First-principles data

When the neutral point defect v$_\text{Hg}$ (site 3 of 3) in Hg$_3$Zn$_5$S$_5$Se$_3$ (space group P3m1) (cell size N$_{atoms}$ = 48) is calculated with r2SCAN, the mean outward shift of the defect site's first shell of neighbours is -0.359 Å and the largest shift of a host atom is 0.414 Å. We ran r2SCAN on a neutral Ag-on-Au antisite (next to 6 Ag, 4 Au and 2 Ge) in Au6Ag5Ge (space group Immm) (36-atom cell) and found that its mean outward shift of the defect site's first shell of neighbours is 0.002 Å and its largest shift of a host atom is 0.066 Å. We ran r2SCAN on a neutral Ca-on-Ag antisite in Ca4Pt3Ag (space group R-3m) (32-atom cell) and found that its mean outward shift of the defect site's first shell of neighbours is 0.013 Å and its largest shift of a host atom is 0.140 Å. We ran r2SCAN on the neutral point defect v$_\text{S}$ in NaFeS$_2$O$_8$ (space group C2/m) (cell size N$_{atoms}$ = 36) (remark: not the ground state) and found that its mean outward shift of the defect site's first shell of neighbours is -0.228 Å and its largest shift of a host atom is 1.454 Å. When the neutral point defect v$_\text{In}$ (next to 1 As and 3 P) in In$_5$P$_4$As (space group I$\bar{4}$) (cell size N$_{atoms}$ = 30) is calculated with r2SCAN, the mean outward shift of the defect site's first shell of neighbours is -0.110 Å and the largest shift of a host atom is 0.351 Å. When the neutral point defect Ni$_\text{Si}$ (site 7 of 8) in Ti$_6$PtNiSi$_8$ (space group Pm) (cell size N$_{atoms}$ = 32) is calculated with r2SCAN, the mean outward shift of the defect site's first shell of neighbours is 0.002 Å and the largest shift of a host atom is 0.219 Å. When the neutral point defect v$_\text{Pd}$ (next to 6 Ba and 1 Rh) in Ba$_6$RhPd$_2$Au (space group R3) (cell size N$_{atoms}$ = 30) is calculated with r2SCAN, the mean outward shift of the defect site's first shell of neighbours is 0.121 Å and the largest shift of a host atom is 0.593 Å. We ran r2SCAN on a neutral P-on-In antisite (site 4 of 4) in In8P5As2Sb (space group Amm2) (32-atom cell) and found that its mean outward shift of the defect site's first shell of neighbours is -0.194 Å and its largest shift of a host atom is 0.242 Å. We ran r2SCAN on a neutral Al-on-Ag antisite in RuPtAgAl (space group F-43m) (32-atom cell) and found that its mean outward shift of the defect site's first shell of neighbours is -0.109 Å and its largest shift of a host atom is 0.142 Å. We ran r2SCAN on the neutral point defect v$_\text{P}$ (next to 2 Al and 2 In) in InAl$_4$P$_2$As$_3$ (space group Cm) (cell size N$_{atoms}$ = 30) and found that its mean outward shift of the defect site's first shell of neighbours is -0.193 Å and its largest shift of a host atom is 0.429 Å. When a neutral Sc-on-Pt antisite (site 3 of 3) in Sc2Pt4AlSi3 (space group P-4m2) (40-atom cell) is calculated with r2SCAN, the mean outward shift of the defect site's first shell of neighbours is 0.237 Å and the largest shift of a host atom is 0.677 Å. When the neutral point defect v$_\text{Zn}$ in TiNbPdZn (space group P4mm) (cell size N$_{atoms}$ = 32) is calculated with r2SCAN, the mean outward shift of the defect site's first shell of neighbours is -0.014 Å and the largest shift of a host atom is 0.028 Å. When the neutral point defect v$_\text{Zn}$ (next to 2 S and 2 Se) in Cd$_3$Zn$_3$S$_4$Se$_2$ (space group P$\bar{4}$m2) (cell size N$_{atoms}$ = 24) is calculated with r2SCAN, the mean outward shift of the defect site's first shell of neighbours is -0.011 Å and the largest shift of a host atom is 0.114 Å. We ran r2SCAN on a neutral Ir vacancy (next to 10 Ir and 2 V) in VIr8 (space group I4/mmm) (27-atom cell) and found that its mean outward shift of the defect site's first shell of neighbours is -0.002 Å and its largest shift of a host atom is 0.058 Å. We ran PBEsol on the neutral point defect v$_\text{Ti}$ (8-fold site) in MgTi$_3$Co$_4$ (space group R$\bar{3}$m) (cell size N$_{atoms}$ = 32) and found that its mean outward shift of the defect site's first shell of neighbours is 0.029 Å and its largest shift of a host atom is 0.097 Å. When the neutral point defect Ga$_\text{Hf}$ (site 1 of 2) in Hf$_4$GaSnN$_2$ (space group P$\bar{6}$m2) (cell size N$_{atoms}$ = 32) is calculated with r2SCAN, the mean outward shift of the defect site's first shell of neighbours is 0.161 Å and the largest shift of a host atom is 0.169 Å. When a neutral P-on-As antisite (site 2 of 5) in Ga6Al2P3As5 (space group Pm) (32-atom cell) is calculated with r2SCAN, the mean outward shift of the defect site's first shell of neighbours is -0.057 Å and the largest shift of a host atom is 0.059 Å. When the neutral point defect v$_\text{F}$ (site 5 of 6) in K$_2$AsHF$_6$ (space group P1) (cell size N$_{atoms}$ = 30) is calculated with HSE06, the mean outward shift of the defect site's first shell of neighbours is -0.249 Å and the largest shift of a host atom is 0.255 Å. We ran r2SCAN on the neutral point defect v$_\text{Ni}$ in KNa$_2$NiO$_2$ (space group I4/mmm) (cell size N$_{atoms}$ = 30) and found that its mean outward shift of the defect site's first shell of neighbours is 0.044 Å and its largest shift of a host atom is 0.878 Å. We ran r2SCAN on the neutral point defect v$_\text{Y}$ (site 2 of 3) in Y$_5$RuIn$_4$ (space group P4/mmm) (cell size N$_{atoms}$ = 40) (remark: doubtful: the result may have an error that comes from the set-up or the analysis) and found that its mean outward shift of the defect site's first shell of neighbours is -0.175 Å. We ran r2SCAN on the neutral point defect Ir$_\text{Sc}$ (15-fold site) in Sc$_3$IrO (space group Cmcm) (cell size N$_{atoms}$ = 30) (remark: doubtful: a label or description may not fit the structure that was computed) and found that its mean outward shift of the defect site's first shell of neighbours is 0.247 Å. We ran r2SCAN on a neutral Co vacancy in TaCoSi (space group Pnma) (24-atom cell) and found that its mean outward shift of the defect site's first shell of neighbours is -0.021 Å and its largest shift of a host atom is 0.164 Å. When a neutral Cu-on-Ag antisite (next to 6 Ag, 2 Al and 4 Cu) in Ag2CuAl2 (space group Imm2) (35-atom cell) is calculated with r2SCAN, the mean outward shift of the defect site's first shell of neighbours is -0.057 Å and the largest shift of a host atom is 0.073 Å. We ran r2SCAN on the neutral point defect v$_\text{Pd}$ (6-fold site) in Pd$_2$AgS$_3$ (space group P$\bar{3}$m1) (cell size N$_{atoms}$ = 36) and found that its mean outward shift of the defect site's first shell of neighbours is 0.169 Å and its largest shift of a host atom is 0.172 Å. When the neutral point defect v$_\text{Cs}$ in Cs$_2$TcCl$_4$I$_2$ (space group I4/mmm) (cell size N$_{atoms}$ = 36) is calculated with r2SCAN, the mean outward shift of the defect site's first shell of neighbours is -0.043 Å and the largest shift of a host atom is 0.169 Å. We ran r2SCAN on the neutral point defect Sc$_\text{Zn}$ in ScZrZn$_2$ (space group P4/mmm) (cell size N$_{atoms}$ = 32) (remark: doubtful: the result may have an error that comes from the set-up or the analysis) and found that its mean outward shift of the defect site's first shell of neighbours is 0.008 Å. When the neutral point defect v$_\text{Br}$ (4-fold site) in Rb$_2$NaScBr$_6$ (space group I4/m) (cell size N$_{atoms}$ = 30) is calculated with r2SCAN, the mean outward shift of the defect site's first shell of neighbours is 0.210 Å and the largest shift of a host atom is 0.567 Å. When the neutral point defect Ca$_\text{Sb}$ in Ca$_3$Bi$_2$Sb (space group P$\bar{3}$1m) (cell size N$_{atoms}$ = 36) is calculated with r2SCAN, the mean outward shift of the defect site's first shell of neighbours is 0.100 Å and the largest shift of a host atom is 0.877 Å. When a neutral Te vacancy (next to 2 Cd and 2 Zn) in Cd3ZnSe2Te2 (space group Pm) (32-atom cell) is calculated with r2SCAN, the mean outward shift of the defect site's first shell of neighbours is -0.103 Å and the largest shift of a host atom is 1.008 Å. We ran r2SCAN on the neutral point defect v$_\text{Cl}$ in Cu$_4$I$_3$Cl (space group P$\bar{4}$3m) (cell size N$_{atoms}$ = 32) and found that its mean outward shift of the defect site's first shell of neighbours is -0.881 Å and its largest shift of a host atom is 0.881 Å. When the neutral point defect v$_\text{O}$ (next to 3 Si and 1 Zn) in Zn$_2$GeSi$_2$O$_8$ (space group C2/m) (cell size N$_{atoms}$ = 39) is calculated with HSE06, the mean outward shift of the defect site's first shell of neighbours is -0.125 Å and the largest shift of a host atom is 0.605 Å. We ran HSE06 on a neutral Li vacancy (site 1 of 3) in Li3RuO4 (space group P2/c) (32-atom cell) and found that its mean outward shift of the defect site's first shell of neighbours is 0.074 Å and its largest shift of a host atom is 0.121 Å.